First-principles data

* TiW2Al5 (space group P4/mmm, no. 123): optB86b-vdW N(E) within ~0.4 eV of E_F 0.631 states/eV per atom
* NbVAl6 (space group P4/mmm), W substituting for V, 1 in 4: HSE06 N(E) within ~0.4 eV of E_F 0.109 states/eV per atom
* MnFe5CoNi (space group Immm), neutral H interstitial, 32-atom cell: PBEsol N(E) within ~0.4 eV of E_F 1.124 states/eV per atom, spin polarization P close to the Fermi level -2.02 %, total spin moment per cell 64.05 Bohr magnetons, maximum local spin moment 2.469 Bohr magnetons
* NbCrCo (space group Amm2, no. 38): SCAN+rVV10 N(E) within ~0.4 eV of E_F 1.132 states/eV per atom
* SrCa3Ag3Pd (space group Pmm2, no. 25): PBEsol N(E) within ~0.4 eV of E_F 0.567 states/eV per atom
* cubic quadruple perovskite LaMn7O12, point defect Ge_Mn (4-fold site), 1 out of 14: HSE06 N(E) within ~0.4 eV of E_F 0.095 states/eV per atom, spin polarization P close to the Fermi level 100 %, total spin moment per cell 53 Bohr magnetons, maximum local spin moment 3.747 Bohr magnetons
* ScZr3N (space group Pm-3m, no. 221), point defect v_Zr^{0}, periodic cell with 35 atoms: LDA N(E) within ~0.4 eV of E_F 0.960 states/eV per atom
* Zr2PdNiCu2In2 (space group P-4m2), Co substituting for Ni, 1 in 4: PBEsol N(E) within ~0.4 eV of E_F 0.476 states/eV per atom, spin polarization P close to the Fermi level -4.01 %, total spin moment per cell 0.675 Bohr magnetons, maximum local spin moment 0.755 Bohr magnetons